## Zr3Fe2Si3 (Cmcm)
DFT (PBE) results
E_form: -0.80 eV/atom

## LiAg3O2 (Pn-3m)
PBEsol+D3(BJ) results
density of electronic states g(E) within roughly 0.4 eV on either side of the Fermi level: 0.542 states/eV per atom

## SrNi₂C₂ (Fddd)
DFT (PBE) results
net magnetic moment μ: 0.00 Bohr magnetons per atom

## SnSiO4 (C2/m), +2% biaxial strain in the (100) plane
MACE-MPA-0 (machine-learned potential) results
volume: 21.2 Å3/atom